rhombohedral Ca₂ZrPbO₆ (R3) was studied in SevenNet-0 (machine-learned potential), where its volume equals 14.2 A^3/atom.
tetragonal YInSc₂Te₂ (P4mm) (+0.8% biaxial strain in the (001) plane) was studied in DFT-PBEsol, where its volume equals 25.7 A^3/atom.
cubic Ni₆Zn₂N (Fm3̄m) was studied in DFT-HSE06, where its volume equals 10.6 A^3/atom.
monoclinic Pb₂MgSnSe₄ (P2/m) (+0.75% uniaxial strain along [010]) was studied in r2SCAN+rVV10+SOC, where its volume equals 26.3 A^3/atom.